Simulation summary

## AlGa2Pt4Mg in No. 166
r2SCAN results
platinum 5d occupation number per atom: 9.1
mean energy of the filled platinum 5d states measured from the Fermi level: -3.95 eV
gallium 4s occupation number per atom: 1.2
mean energy of the filled gallium 4s states measured from the Fermi level: -7.86 eV
gallium 4p occupation number per atom: 2.5
mean energy of the filled gallium 4p states measured from the Fermi level: -4.44 eV

## In2PdBaGe in No. 107
r2SCAN results
absorption cross section per unit volume of a small sphere in water from 400 to 700 nm: 16 μm²/μm³
absorption cross section per unit volume of a small sphere in water from 700 to 1350 nm: 7.1 μm²/μm³

## V3Ga2N in P4132
r2SCAN results
Drude plasma frequency: 1.35 eV
v_F,rms: 1.45 ×10⁵ m/s
ρ_0λ product: 43.0 ×10⁻¹⁶ Ω m²

## PdNi3Ti2ZrAs4 in No. 6
r2SCAN results
4d-projected local density of states at the Fermi level per eV per zirconium atom: 0.18
3d-projected local density of states at the Fermi level per eV per titanium atom: 0.36
3d-projected local density of states at the Fermi level per eV per nickel atom: 0.16
4d-projected local density of states at the Fermi level per eV per palladium atom: 0.065
4s-projected local density of states at the Fermi level per eV per arsenic atom: 0.003
4p-projected local density of states at the Fermi level per eV per arsenic atom: 0.063